DFT results

BaSnO₃–SrHfO₃ heterointerface on a (001) NdScO₃ substrate by a dielectric-dependent hybrid with spin–orbit coupling (remark: this method failed a lab check: barrier for electrons) → conduction band offset (SrHfO₃ relative to BaSnO₃) 2.863 eV
cubic RhSi(100)/cubic HfC(100) junction by r²SCAN+rVV10 → separation work 3.09 J/m2, minimum interfacial distance 2.01 Å, work function difference (RhSi minus HfC) 0.35 eV
K(110)/MgF₂(100) by r²SCAN+rVV10 → interfacial distance 2.37 Å
P63/mcm Hf5Al3N(10-10) on Fd-3m ZnGa2O4(110) by r²SCAN+rVV10 → minimum interfacial distance 2.03 Å, interface dipole barrier 0.45 eV
orthorhombic Sc₂Se₃(001) contacted by β′-TaRu(101) by r²SCAN+rVV10 with HSE06 band edges (remark: this method failed a lab check: a barrier's change between two metals on one substrate) → φ_Bn 0.24 eV, φ_Bp 1.01 eV
hexagonal CdS(101̄0) contacted by orthorhombic ScGe(111) by r²SCAN+rVV10 with HSE06 band edges (remark: this method failed a lab check: a barrier's change between two metals on one substrate) → φ_Bn 0.30 eV, φ_Bp 1.89 eV
cubic AlP(110)/cubic Ge(110) interface, lattice match 3 by r²SCAN+rVV10 with dielectric-dependent hybrid r²SCAN band edges (remark: this method missed its lab check) → valence band offset (AlP relative to Ge) -1.93 eV, conduction band offset (AlP relative to Ge) 0.00 eV
In₀.₈₁₂₅Al₀.₀₆₂₅Ga₀.₁₂₅As–In₀.₁₈₇₅Ga₀.₈₁₂₅Sb heterointerface on a (001) GaSb substrate by HSE06 with spin–orbit coupling → conduction band offset (In₀.₁₈₇₅Ga₀.₈₁₂₅Sb relative to In₀.₈₁₂₅Al₀.₀₆₂₅Ga₀.₁₂₅As) 0.720 eV, valence band offset (In₀.₈₁₂₅Al₀.₀₆₂₅Ga₀.₁₂₅As relative to In₀.₁₈₇₅Ga₀.₈₁₂₅Sb) -0.614 eV, calculated bandgap of In₀.₈₁₂₅Al₀.₀₆₂₅Ga₀.₁₂₅As 0.319 eV, calculated bandgap of In₀.₁₈₇₅Ga₀.₈₁₂₅Sb 0.425 eV